Computed values

rhombohedral NiB4 (R-3m), (11-20) face, slab thickness = 10.1 Å | vdW-DF3-opt2 | computed E_gap 0.00 eV
trigonal MnS2 (P-3m1), two-dimensional crystal, 3 ML | HSE03 | max. atomic spin moment ms 3.437 Bohr magnetons